DFT results

[PBEsol+SOC] La6In2Sb, (10-10) film, about 8 Å thick (on the ordered crystal's own axes): DOS within ~0.2 eV of E_F = 1.738 states/eV per atom
[GW (G0W0 from r2SCAN)] rutile (TiO2), Ti-site Re, 1/16 substitution: calculated HOMO-LUMO gap = 1.531 eV
[optB88-vdW] Ta3Ru4Al (R-3m), (11-20) surface, 10.9 Å film (remark: doubtful: it includes the strain energy of another functional's geometry): surface energy = 2.35 J/m2
[DFT-HSE06] 2H-ScCuO2 (P63/mmc): calculated widest gap in the density of states around E_F = 3.693 eV, calculated HOMO-LUMO gap = 3.693 eV [experiment: ScCuO2 (phase not stated): optical gap = 3.3 eV]
[DFT-HSE06] Sr2Rh3Sb4 (001) surface (Fmmm), film 19.9 angstroms in thickness: calculated band gap = 0.00 eV
[r2SCAN+D3(BJ)-ATM] Cs2Ag2HfSe4 (C222), neutral Hf vacancy, 36-atom cell, from the pure elements (remark: doubtful: it includes the strain energy of another functional's geometry): defect formation enthalpy ΔH_f = 7.18 eV
[DFT-r2SCAN] Fe5GaSn2 (Cmmm): DOS within ~0.4 eV of E_F = 0.650 states/eV per atom, spin polarization around the Fermi energy = -62.32 %, highest spin moment of any atom = 2.774 μB
[DFT-PBEsol] Rh2Pt9Au (P4/mmm), Rh-site Ag, 1/4 substitution: DOS within ~0.4 eV of E_F = 1.394 states/eV per atom
[r2SCAN+SOC] Mo6IrCu (Pm-3), neutral missing Ir atom, 32-atom host supercell, chemical potentials taken from the elemental phases (remark: doubtful: it includes the strain energy of another functional's geometry): defect formation enthalpy ΔH_f = 3.52 eV
[DFT-r2SCAN] ZrTa3Ga2 (110) surface (Fmm2), film 8.9 angstroms in thickness: surface energy = 2.33 J/m2
[DFT (LDA)] ordered In0.125Ga0.375Al0.5As (Pm), neutral As antisite on the Ga site (site 2 of 3), 32-atom host supercell, chemical potentials taken from the elemental phases (remark: doubtful: it includes the strain energy of another functional's geometry): defect formation enthalpy ΔH_f = 1.81 eV
[DFT-HSE06] SrLaNiO4 (100) surface (I4mm), film 7.6 angstroms in thickness: DOS within ~0.2 eV of E_F = 0.061 states/eV per atom, spin polarization around the Fermi energy = 100 %, highest spin moment of any atom = 1.354 μB
[DFT-PBEsol] Al3As2Sb (Pmn21): conduction-band effective mass = 0.33 mₑ
[HSE03] CdAl2SnO6 (P-3m1): calculated HOMO-LUMO gap = 0.081 eV
[rev-vdW-DF2] modified spinel Zn2SiO4, Zn-site Cd (site 2 of 3), 1/8 substitution (remark: doubtful: it includes the strain energy of another functional's geometry): substitutional energy = 1.04 eV
[SOGGA] Hf3TiSe8 (R-3m), neutral O interstitial, 24-atom cell, from the pure elements (remark: doubtful: it includes the strain energy of another functional's geometry): defect formation enthalpy ΔH_f = -2.10 eV
[HISS] YZrAs (I4/mmm), (100) surface, 4.0 Å film: DOS within ~0.2 eV of E_F = 1.043 states/eV per atom
[DFT-HSE06] Rh7Pt (Fm-3m), Pt-site Zn, 1/4 substitution: DOS within ~0.4 eV of E_F = 0.908 states/eV per atom
[MS-B86bl] Zr4RhCo (I422): DOS within ~0.4 eV of E_F = 1.165 states/eV per atom
[DFT-PBEsol] MgY2HfO6 (P2_1/c), O-site F (site 3 of 3), 1/24 substitution (remark: doubtful): total spin moment per cell = 0.364 μB, highest spin moment of any atom = 0.053 μB
[EAM (force field)] Ti8Co3Ni (C2/m): Hill shear modulus = 35.14 GPa, Hill-averaged Young's modulus = 96.11 GPa, maximum zone-centre phonon frequency ω_max of the modelled cell = 303.4 cm⁻¹, ΔH_mix relative to Ti2Co (I4/mmm) and Ti2Ni (I4/mmm) = 0.085 meV/atom, polycrystalline Poisson's ratio ν (Hill average) = 0.368, aggregate compressional wave velocity V_P = 5.493 km s⁻¹
[optB88-vdW] Zn3Se2Te (I-4m2), Se-site S, 1/10 substitution (remark: doubtful: it includes the strain energy of another functional's geometry): substitutional energy = -0.36 eV
[HSE12s] Au3AgSn2 (100) surface (Cmcm), film 12.0 angstroms in thickness (remark: doubtful: it includes the strain energy of another functional's geometry): surface energy = 0.48 J/m2
[DFT-HSE06] ordered Mg0.25Cd0.75Se0.25Te0.75 (11-20) surface (P3m1), film 4.5 angstroms in thickness: surface energy = 0.20 J/m2
[DFT-PBEsol] Y3NbRu4 (P4/mmm), neutral missing Ru atom (9-fold site), 32-atom supercell: DOS within ~0.4 eV of E_F = 0.641 states/eV per atom
[DFT-HSE06] CrMnAl2 (P4mm), (110) surface, 4.1 Å film: magnetic moment per atom = 2.01 Bohr magnetons per atom
[HSE06+D3(BJ)] HfSn3S3Se5 (P3m1), Sn-site Bi (site 1 of 3), 1/9 substitution (remark: doubtful): calculated widest gap in the density of states around E_F = 0.762 eV
[DFT-PBEsol] ZrPdAs (P6_3/mmc), neutral missing Zr atom (site 1 of 2), 36-atom host supercell, chemical potentials taken from the elemental phases: defect formation enthalpy ΔH_f = 2.66 eV
[TASK] CaScPt2Al (I-4m2), neutral missing Al atom, 45-atom supercell: DOS within ~0.4 eV of E_F = 0.483 states/eV per atom
[r2SCAN+D4] CdZn2S3 (11-20) surface (R3m), film 5.8 angstroms in thickness: calculated band gap = 2.78 eV
[DFT-PBEsol] InBiTe2 (R3m), (11-20) surface, 11.0 Å film: E_vac − E_VBM = 4.24 eV
[r2SCAN+rVV10] M-type LuTaO4 (C2/c), Ta-site Zn, 1/4 substitution: substitutional energy = 11.43 eV